Mg2Al2Se5 (P-3m1), shear strain of +3% between the [1-100] and [0001] directions by PBE0 -> computed E_gap 2.87 eV
Ge3Si2 (Imma) by SCAN+rVV10 -> computed direct band gap 0.608 eV
Au2AgSn4 (R-3m) by DFT-LDA -> density of states within about 0.2 eV of the Fermi energy 0.410 states/eV per atom
Ag2Pd2SbAs (P4mm) by SevenNet-l3i5 (machine-learned potential) -> elastic stiffness c11 118.1 GPa, elastic stiffness c12 120.7 GPa, elastic stiffness c13 83.53 GPa, elastic stiffness c33 133.3 GPa, elastic stiffness c44 10.64 GPa
Sc2TaNbO8 (P2) by SCAN -> computed E_gap 4.14 eV
BaCaTi2O6 (Pmm2), (100)-plane biaxial strain: -1.2% by DFT (r2SCAN) -> computed direct band gap 2.590 eV
BaLaNiSbO6 (Cm) by SOGGA11 (remark: doubtful) -> hole conductivity effective mass (directional harmonic mean) 4.014 m0
Sc2Pd2Pb (P4/mbm), (110)-plane biaxial strain: -3% by PET-OMAD-S (machine-learned potential) -> volume 18.5 Å³/atom
Al2Au2Sn (P3m1) by DFT (r2SCAN) -> mass density 8.984 g/cm³, mean nearest-neighbour (NN) spacing 2.616 angstrom, a-axis lattice constant 4.303 angstrom, c-axis length 6.530 angstrom, mean first-shell distance ⟨R⟩ for the Al site 2.772 angstrom
Mg2SnZnO4 (P2/m), at 4 GPa by hybrid DFT (HSE06) (remark: doubtful) -> hole conductivity effective mass (directional harmonic mean) 0.928 m0
SrAuP (P-6m2) by PET-OMat-S (machine-learned potential) -> lowest zone-center optical phonon frequency (negative if imaginary) 42.98 cm⁻¹
Pb2MgSe3 (Immm) by DFT (r2SCAN) -> hole conductivity effective mass (directional harmonic mean) 0.222 m0